DFT results

Calculations on an m-HfO₂ (111) slab in vacuum (P21/c, 5 cation layers) (surface loading of 1 H₂O for every 49 Å² of each face) with r²SCAN+rVV10 (remark: not checked against measurements) yield a mean bond length of O bound to 2 cations (at the surface) of 2.01 Å, a mean Bader charge of O bound to 2 cations (at the surface) of -1.28 e, a mean bond length of O bound to 3 cations (at the surface) of 2.13 Å, a mean Bader charge of O bound to 3 cations (at the surface) of -1.32 e, a mean bond length of O bound to 4 cations (at the surface) of 2.20 Å and a mean Bader charge of O bound to 4 cations (at the surface) of -1.34 e.
With r²SCAN+rVV10, we obtain for a freestanding (001)-oriented tetragonal Hf₀.₅Zr₀.₅O₂ (P42/nmc) thin film with a thickness of 4 cation layers (bare slab with cations ordered in alternating Hf and Zr planes, Miller indices for a 3.6 × 3.6 × 5.2 Å cell) (remark: not checked against measurements; it may have no barrier to the lower form; only metastable) a mean bond length of O bound to 2 cations (at the surface) of 2.02 Å, a mean Bader charge of O bound to 2 cations (at the surface) of -1.27 e, a mean bond length of O bound to 4 cations (at the surface) of 2.25 Å and a mean Bader charge of O bound to 4 cations (at the surface) of -1.33 e.
Calculations on an m-ZrO₂ (-111) slab in vacuum (P21/c, 5 cation layers) (bare slab subjected to a biaxial strain of +1.5%) with r²SCAN+rVV10 (remark: not checked against measurements) yield a mean bond length of O bound to 2 cations (at the surface) of 1.99 Å, a mean Bader charge of O bound to 2 cations (at the surface) of -1.21 e, a mean bond length of O bound to 3 cations (at the surface) of 2.18 Å, a mean Bader charge of O bound to 3 cations (at the surface) of -1.34 e, a mean bond length of O bound to 4 cations (at the surface) of 2.22 Å and a mean Bader charge of O bound to 4 cations (at the surface) of -1.36 e.